Simulation summary

cesium tetrafluorobromate (#71) by r2SCAN → mean Bader atomic volume of cesium 34.9 Å^3, mean Bader atomic volume of bromine 18.2 Å^3, mean Bader atomic volume of fluorine 15.8 Å^3